Calculations on Li3PaS4 (P2/c) with HSE yield a theoretical energy gap of 2.8 eV.

Calculations on Ag2MnSiSe4 (Pmn21) with HSE yield a theoretical energy gap of 2.0 eV.

Calculations on pyrochlore lanthanum zirconate with G0W0 with spin-orbit coupling yield a theoretical energy gap of 6.0 eV.

Calculations on MgAl2Te4 (I-4) with HSE yield a theoretical energy gap of 2.9 eV.

Calculations on Cu2MgSiSeS3 (Pmn21) with HSE yield a theoretical energy gap of 2.8 eV.

Calculations on RbBaI3 (R-3) with r²SCAN yield a theoretical energy gap of 4.7 eV.

Calculations on Li2CaO2 (P-3m1) with r²SCAN+rVV10 yield a theoretical energy gap of 5.3 eV.

Calculations on CuGaSnS4 (Imma) with HSE yield a theoretical energy gap of 1.5 eV.